{"formula": "CdHgTe2 (cadmium mercury telluride)", "sg": "No. 26", "xc": "DFT (PBEsol)", "E_form [eV atom⁻¹]": -0.25}
{"formula": "Ge5Si3", "sg": "No. 8", "xc": "DFT (PBEsol)", "calculated VBM–CBM gap [eV]": 0.43}
{"formula": "Mg-Co-Zn compound Mg2CoZn3", "sg": "No. 166", "xc": "r²SCAN+rVV10", "calculated VBM–CBM gap [eV]": 0.00}
{"formula": "LaLuY2O6 (lanthanum lutetium yttrium oxide)", "sg": "No. 6", "case": "-0.5% uniaxial deformation along [100]", "xc": "r2SCAN meta-GGA", "length of lattice vector a [angstrom]": 5.839, "b-axis lattice constant [angstrom]": 3.673, "unit cell dimension c [angstrom]": 6.536, "calculated density [g cm⁻³]": 6.963, "avg. NN distance rNN [angstrom]": 2.259, "min. Y–1NN distance [angstrom]": 2.174}
{"formula": "Ag2GaInSeTe3", "sg": "No. 1", "xc": "PET-OMAD-S (machine-learned potential)", "E_form [eV atom⁻¹]": -0.25}
{"formula": "Ca3Pb6BiSb2 (calcium lead bismuth antimonide)", "sg": "No. 12", "xc": "TM", "calculated VBM–CBM gap [eV]": 0.00}
{"formula": "BaMg2PtAu", "sg": "I4mm", "xc": "r2SCAN meta-GGA", "ρλ figure of merit for c-axis transport [10⁻¹⁶ Ω m²]": 14.26}
{"formula": "ZrNiAl-type LaPdSn", "case": "uniaxially strained by +4.5% along [11-20], zero transverse strain", "xc": "PBEsol+DMFT", "max. long-lived d moment (PM state) [Bohr magnetons]": 0.000, "largest unscreened (instantaneous) d-shell local moment [Bohr magnetons]": 0.736, "quasi-particle mass in units of the bare band mass": 1.006}
{"formula": "MgY3C", "sg": "Pm-3m", "xc": "DFT-LDA", "electronic density of states near the Fermi level (within about 0.2 eV) [states/eV per atom]": 1.349, "GH [GPa]": 42.75, "Hill Young's modulus EH [GPa]": 107.5, "elastic modulus C11 [GPa]": 126.1, "elastic modulus C12 [GPa]": 47.47, "elastic modulus C44 [GPa]": 45.21}
{"formula": "zinc(II) sulfide (ZnS)", "sg": "No. 156", "case": "ε_biax = +0.8% in the (0001) plane", "xc": "GW (G0W0 from PBE)", "calculated smallest valence-to-conduction band gap at the same k-point [eV]": 3.283, "experiment": "unstrained ZnS (sphalerite, F-43m): band gap 3.6 eV (at Γ)"}
{"formula": "rhombohedral indium(II) selenide", "case": "shear strain of +2.25% between the [1-100] and [11-20] directions", "xc": "HSE06+D3", "calculated smallest valence-to-conduction band gap at the same k-point [eV]": 1.214, "E_strained − E_unstrained [meV per atom]": 1.168, "shear stress [GPa]": 0.555, "experiment": "unstrained InSe (rhombohedral, R3m): smallest direct gap 1.35 eV"}
{"formula": "Sc-Ir-Zn compound Sc3Ir2Zn", "sg": "No. 123", "xc": "LAK", "mean atomic volume [Å³ per atom]": 17.8}
{"formula": "CrC", "sg": "Fm-3m", "xc": "SCAN", "calculated VBM–CBM gap [eV]": 0.00}
{"formula": "Y-Ni-Zn compound YNiZn4", "sg": "No. 160", "xc": "SevenNet-l3i5 (machine-learned potential)", "E_form [eV atom⁻¹]": -0.32}
{"formula": "ZrTiSe4 (zirconium titanium selenide)", "sg": "No. 10", "case": "(100) plane strained biaxially by +3%, remaining dimensions unchanged", "xc": "HSE06+D3(BJ)", "E_strained − E_unstrained [meV per atom]": 18.76, "⟨σ∥⟩ (tension positive) [GPa]": 4.295}
{"formula": "YGaN2 (yttrium gallium nitride)", "sg": "No. 160", "xc": "PET-OMat-S (machine-learned potential)", "bulk modulus B [GPa]": 119}
{"formula": "Ba4PSb", "sg": "No. 63", "xc": "PET-MAD-S 1.6 (machine-learned potential)", "Debye characteristic temperature from elastic data [K]": 179.3}
{"formula": "La-Au-In compound La3AuIn2", "sg": "No. 123", "xc": "r²SCAN+D3(BJ)-ATM", "E_form [eV atom⁻¹]": -0.70}
{"formula": "wolframite InTaO4", "sg": "P2/c", "case": "+0.5% biaxial strain in the (001) plane", "xc": "PET-OMat-S (machine-learned potential)", "lowest ω_opt(Γ) (< 0 if imaginary) [cm⁻¹]": 102.6}
{"formula": "La5NaS8 (lanthanum sodium sulfide)", "sg": "No. 82", "xc": "r2SCAN meta-GGA", "remark": "without LO-TO splitting", "top zone-centre optical mode [cm⁻¹]": 286}
{"formula": "Ta-Mn-Rh compound TaMn4Rh", "sg": "No. 216", "xc": "HSE06 hybrid DFT", "calculated VBM–CBM gap [eV]": 0.00}
{"formula": "Cu-In compound Cu2In", "sg": "No. 15", "case": "(010) plane strained biaxially by +2.4%, remaining dimensions unchanged", "xc": "r²SCAN+SOC", "electronic density of states near the Fermi level (within about 0.2 eV) [states/eV per atom]": 0.278, "E_strained − E_unstrained [meV per atom]": 12.49, "⟨σ∥⟩ (tension positive) [GPa]": 5.207}
{"formula": "HgSe2TeZn2", "sg": "No. 8", "case": "shear strain of +2.25% between the [100] and [010] directions", "xc": "PET-MAD-S 1.6 (machine-learned potential)", "lowest ω_opt(Γ) (< 0 if imaginary) [cm⁻¹]": 26.51}
{"formula": "Ta-Tl compound Ta3Tl", "sg": "No. 123", "xc": "r2SCAN meta-GGA", "calculated density [g cm⁻³]": 16.38, "avg. NN distance rNN [angstrom]": 2.878, "length of lattice vector a [angstrom]": 3.450, "unit cell dimension c [angstrom]": 6.367, "average Tl-site bond length (14 nearest neighbors) [angstrom]": 3.149}
{"formula": "Lu2PdAg", "sg": "P4/mmm", "xc": "r2SCAN meta-GGA", "mean atomic volume [Å³ per atom]": 21.0}
{"formula": "copper(I) arsenide (Cu3As)", "sg": "No. 221", "xc": "DFT (PBEsol)", "calculated smallest valence-to-conduction band gap at the same k-point [eV]": 0.712}
{"formula": "O7Sc2SiSn", "sg": "No. 8", "xc": "HSE06 hybrid DFT", "calculated VBM–CBM gap [eV]": 5.85}
{"formula": "Ta-Ru-Ni-Cu compound TaRuNiCu", "sg": "No. 2", "xc": "DFT (PBEsol)", "electronic density of states near the Fermi level (within about 0.4 eV) [states/eV per atom]": 0.354, "highest zone-center phonon frequency of the computed cell [cm⁻¹]": 261.8}
{"formula": "barium acetylide (BaC2)", "sg": "No. 15", "xc": "SCAN", "calculated smallest valence-to-conduction band gap at the same k-point [eV]": 2.646}
{"formula": "B4NP2As", "sg": "R3m", "xc": "PET-OMat-S (machine-learned potential)", "lowest ω_opt(Γ) (< 0 if imaginary) [cm⁻¹]": 129.3}
{"formula": "Sr4SiGeO8", "sg": "F222", "xc": "PET-OMat-S (machine-learned potential)", "mean atomic volume [Å³ per atom]": 16.1}
{"formula": "Zr-Ti-Zn compound ZrTiZn4", "sg": "No. 216", "case": "ε_biax = +2.25% in the (001) plane", "xc": "HSE06 hybrid DFT", "magnetic moment [Bohr magnetons per atom]": 0.44}